Computed values

| Crystal | Symmetry | Method | Remark | N(E) within ~0.2 eV of E$_F$ [states/eV per atom] |
|---|---|---|---|---|
| Ru2Au2CdGe | P-6m2 | DFT (PBE) | doubtful | 0.585 |